First-principles data

Within r2SCAN+SOC, C12H14Cl2O5S (space group P-1, #2) is found to have a spin splitting ΔEVB of 0.00 meV, a linear spin-splitting coefficient for holes of 0.00 eV Å, a conduction-band spin splitting of 0.00 meV and a SOC-induced spin-splitting parameter α (conduction band) of 0.00 eV Å.
CoPtS4 (space group P2/m) was studied in r2SCAN+rVV10, where its density of states at the Fermi level with spin-orbit coupling equals 0.24 per eV per atom and its E_coh (SOC) equals 4.19 eV per atom.
Within r2SCAN+rVV10, the thallium lead uranium selenide Tl2Pb2USe6 (space group C2/m, #12) is found to have a shortest U–Se bond length of 2.70 Å, a shortest Pb–Se bond length of 3.01 Å and a shortest Tl–Se bond length of 3.17 Å.
Y12Ni6Au (space group Im-3) was studied in DFT (r2SCAN), where its volume per atom equals 23.6 Å^3/atom.
Within hybrid DFT (HSE06), the zinc manganese nitride ZnMn4N3 (space group P6_3/mmc, #194) is found to have a theoretical Eg of 0.00 eV.
Within r2SCAN shifted to the HSE06 gap, the lead cadmium uranium oxide PbCd2UO6 (space group R-3, #148) is found to have an energy at which direct absorption first reaches 1 per micrometre of 3.67 eV, a theoretical energy difference ΔE (absorption onset minus band gap) of 0.60 eV, an energy at which direct absorption first reaches 10 per micrometre of 3.81 eV, an absorption coefficient at 589 nm from direct transitions of 0.00 per μm and a photovoltaic efficiency limit of a 0.5 μm film from direct optical transitions of 0.8 %.
the rubidium potassium hydride RbK3H4 (space group I4/mmm, #139) was studied in DFT (r2SCAN), where its energy above hull (E_hull) equals 6 meV per atom, its cohesive energy per atom equals 1.86 eV per atom and its theoretical density equals 1.80 g cm⁻³.
trirutile Li2TiF6 was studied in DFT (r2SCAN), where its electron effective mass m* equals 45.00 m_0.
Within r2SCAN+rVV10, C15H21NO3 (space group P21) is found to have an electron occupation of the 2p subshell per nitrogen atom of 3.5 and a barycentre of the filled part of the N 2p band referenced to the valence band edge Ev of -3.84 eV.
Within r2SCAN+rVV10, Fe3GeTe2 (space group P63/mmc) is found to have a magnetic moment at the Ge site of -0.11 Bohr magnetons and a magnetic moment at the Te site of -0.09 Bohr magnetons.
ScHfCu intermetallic (space group C2/m, #12) was studied in DFT (r2SCAN), where its shortest Sc–Cu bond length equals 2.78 Å and its shortest Hf–Cu bond length equals 2.82 Å.
Within DFT (r2SCAN), Ba2PdZn4Ga3 (space group P-4m2) is found to have a volume per atom of 21.7 Å^3/atom.